crystal; symmetry; case; method; remark; result; observed
hexagonal barium gallium oxide BaGa2O4; No. 182; -; SevenNet-0+D3(BJ) (machine-learned potential); -; volume 16.2 Å³/atom; -
trigonal calcium lanthanum palladium arsenide CaLaPd2As2; No. 164; neutral Pd vacancy, 24-atom cell; DFT-r2SCAN; -; "mean outward NN displacement Δr around the defect -0.016 Å; displacement d_max of the most displaced host atom 0.043 Å"; -
tetragonal Au-Zn-Ga compound AuZn4Ga (110); No. 123; 9.7 Å film; DFT-PBEsol; doubtful; DOS within ~0.2 eV of EF 0.273 states/eV per atom; -
monoclinic Pd-Au-In compound Pd4Au3In2; No. 12; neutral Au vacancy (next to 3 Au, 3 In and 6 Pd), 36-atom cell; DFT-HSE06; -; DOS within ~0.4 eV of EF 0.287 states/eV per atom; -
rhombohedral Sc-Rh-Ni-Zn compound Sc4RhNi2Zn; No. 166; -; SOGGA; -; DOS within ~0.4 eV of EF 0.669 states/eV per atom; -
tetragonal Hf-Ti-Rh compound Hf2TiRh3 (110); No. 123; 8.7 Å film; DFT-r2SCAN; -; DOS within ~0.2 eV of EF 0.645 states/eV per atom; -
cubic Ti-V compound TiV2; No. 227; neutral Ti vacancy, 24-atom cell; DFT-r2SCAN; -; "mean outward NN displacement Δr around the defect 0.128 Å; displacement d_max of the most displaced host atom 0.170 Å"; -
Mg9In2Al; P4/mmm; Ga substituting for Mg (site 1 of 4), 1 in 36; r2SCAN+SOC; doubtful: it includes the strain energy of another functional's geometry; ΔE_sub -0.08 eV; -
tetragonal iron indium sulfide FeIn2S4 (101); No. 121; 9.9 Å film; DFT-HSE06; doubtful: it includes the strain energy of another functional's geometry; surface energy 0.56 J m-2; -
monoclinic AsP3; No. 6; nanosheet, 4 layers; DFT-r2SCAN; doubtful: the cells may differ in a second way, such as a distortion that only some of them made, so their differences needn't come from the stated change; calculated band gap 0.00 eV; -
cubic Zr-Co-Ni-Zn compound ZrCoNiZn; No. 216; neutral Zr vacancy, 32-atom cell; DFT-PBEsol; -; "mean outward NN displacement Δr around the defect -0.202 Å; displacement d_max of the most displaced host atom 0.245 Å"; -
monoclinic Zr6C5O; No. 12; -; DFT-HSE06; -; DOS within ~0.4 eV of EF 0.174 states/eV per atom; -
orthorhombic Y-Lu-Ni-In compound YLu2Ni3In3; No. 38; -; optPBE-vdW; -; calculated band gap 0.00 eV; -
RbCuCl3; I4/mcm; -; DFT-PBEsol; -; E_form -1.18 eV per atom; -
L10 NbIr (101); -; 11.4 Å film; r2SCAN+SOC; doubtful: the cells may differ in a second way, such as a distortion that only some of them made, so their differences needn't come from the stated change; DOS within ~0.2 eV of EF 0.587 states/eV per atom; -
tetragonal magnesium mercury selenide MgHg4Se5 (100); No. 119; 8.7 Å film; DFT-r2SCAN; -; surface energy 0.23 J m-2; -
tetragonal Ti-Ta-W compound TiTa4W5; No. 123; -; DFT-PBEsol; -; "stiffness matrix element C33 353.4 GPa; stiffness matrix element C44 67.90 GPa; Poisson's ratio (Voigt–Reuss–Hill average) 0.366; speed of sound (longitudinal, polycrystalline) 4.506 km s⁻¹; polycrystalline transverse sound velocity 2.070 km s⁻¹; Debye temperature from elastic constants 273.8 K"; -
tetragonal W-Pt-Au compound WPt6Au; No. 123; -; r2SCAN+SOC; -; DOS within ~0.4 eV of EF 0.689 states/eV per atom; -
tetragonal mercury sulfide HgS (100); No. 136; 14.3 Å film; r2SCAN+D3(BJ); -; ionisation energy 5.72 eV; HgS (phase not stated): ionisation energy = 5.9 eV (photoelectric threshold)
rhombohedral strontium niobium oxide SrNbO3 (11-20); No. 167; 11.4 Å film; DFT-r2SCAN; -; surface energy 1.45 J m-2; -
monoclinic strontium tin iodide Sr2SnI6; No. 12; nanosheet, 1 layer; HSE06+D3; -; ionisation energy 6.62 eV; -
trigonal tantalum silicide TaSi2; No. 153; Pt substitutional on Si, 1 in 18; WC; doubtful: it includes the strain energy of another functional's geometry; ΔE_sub 0.72 eV; -
Fe-Pt-Ni compound Fe3PtNi2; -; thin film exposing the (110) face, about 7 Å thick (on the ordered crystal's own axes), with Ru for the outermost Fe; DFT-HSE06; -; magnetization M 1.65 Bohr magnetons per atom; -
tetragonal rubidium scandium bismuth selenide Rb2Sc2Bi2Se; No. 139; neutral interstitial O, 35-atom cell; r2SCAN+rVV10; -; DOS within ~0.4 eV of EF 0.181 states/eV per atom; -
tetragonal Fe-Pt-Ni compound FePt4Ni4; No. 139; -; r2SCAN+rVV10; -; magnetization M 0.89 Bohr magnetons per atom; -
La2BiO2; I4/mmm; -; BEEF-vdW; -; DOS within ~0.4 eV of EF 0.180 states/eV per atom; -
tetragonal niobium copper silicide Nb5Cu4Si4; No. 87; Au substitutional on Cu, 25% Au; DFT-PBEsol; -; DOS within ~0.4 eV of EF 0.354 states/eV per atom; -
spinel ZnGa2O4; -; Se substitutional on Ga, 1 in 8; DFT-r2SCAN; -; "net spin magnetization integrated over the cell 1 Bohr magnetons; max. atomic spin moment ms 0.353 Bohr magnetons"; -
Y7Pt2Se2; Imm2; (010) surface, 22.6 Å film; DFT-r2SCAN; -; vacuum work function 3.54 eV; -
rhombohedral hafnium zirconium niobium nitride Hf3Zr3NbN8; No. 166; neutral interstitial Hf, 30-atom cell, from the pure elements; BLYP; doubtful: it includes the strain energy of another functional's geometry; E_form -2.32 eV; -
Nb2Te3; P21/m; (010) surface, 8.9 Å film; DFT-r2SCAN; -; "average nearest-neighbour interatomic distance 2.712 Å; separation of the film's two opposite outermost atomic planes 8.520 Å; shortest interatomic distance 2.639 Å"; -
hexagonal Sc-Ni-Sn compound ScNiSn; No. 189; -; HSEsol; -; DOS within ~0.4 eV of EF 0.279 states/eV per atom; -